According to r2SCAN meta-GGA, Zr8O3 in I4/mmm, #139 has a D_calc of 6.82 g cm⁻³, a formation energy with respect to competing phases of 74 meV atom⁻¹, an E_coh of 6.49 eV atom⁻¹ and a Fermi-level density of states of 0.63 per eV per atom. At the derived from the RPA on formation and cohesion (on PBEsol's orbitals) level, Li8SnSi in R-3m, #166 shows a ΔEf per Li atom (RPA) of -0.37 eV. At the DFT (PBE) level, Ti9N in C2/m, #12 shows a D_calc of 4.60 g cm⁻³, a formation energy with respect to competing phases of 28 meV atom⁻¹, an E_coh of 5.65 eV atom⁻¹ and a Fermi-level density of states of 0.94 per eV per atom. At the r2SCAN meta-GGA level, ThFeP2 in Cccm, #66 (ISPIN = 1) shows an atomic volume of 17.8 Å³ per atom. At the r2SCAN meta-GGA level, SrCuGe in P63/mmc, #194 shows a D_calc of 5.30 g cm⁻³, an E_coh of 3.65 eV atom⁻¹ and a Fermi-level density of states of 0.74 per eV per atom. According to r2SCAN meta-GGA, KPdRhF6 in Pmmm, #47 has a D_calc of 4.27 g cm⁻³, a formation energy with respect to competing phases of 70 meV atom⁻¹ and an E_coh of 3.66 eV atom⁻¹. At the HSE06 hybrid DFT level, Li2ZnO2 in P-4m2 shows a calculated band gap of 4.44 eV. According to r2SCAN meta-GGA, Y3Rh in Pnma, #62 has a D_calc of 5.63 g cm⁻³, a formation energy with respect to competing phases of -7 meV atom⁻¹, an E_coh of 4.97 eV atom⁻¹ and a Fermi-level density of states of 0.91 per eV per atom. At the DFT (PBE) level, EuCo5P3 in Cmcm shows a highest magnetic moment on any atom of 6.59 μB, a magnetization of 0.00 T, an absolute DOS spin polarization at EF of 0.0 % and an energy by which FM order is favored over the best competing order of -5 meV per magnetic atom. At the r2SCAN meta-GGA level, Cu7S6 in R-3m, #166 shows an atomic volume of 16.0 Å³ per atom. At the r2SCAN meta-GGA level, ZrCdZn in P63/mmc, #194 (remark: the magnetic order is undecided) shows a magnetic moment of 0.09 μB per atom. In experiments on La2Pd2O5 (P42/m), the density is 7.555 g/cm³ (powder, X-ray). According to r2SCAN meta-GGA, La2Pd2O5 in P42/m, #84 has a D_calc of 7.48 g cm⁻³, a formation energy with respect to competing phases of -60 meV atom⁻¹ and an E_coh of 5.76 eV atom⁻¹.